Simulation summary

Hf4NbMoC6 (C2/m, no. 12) / HSE06 (remark: doubtful: the cell and its end members may not have kept one structure) / energy of mixing from Hf2NbC3 and Hf2MoC3 in the P-3m1 structure: 3.593 meV/atom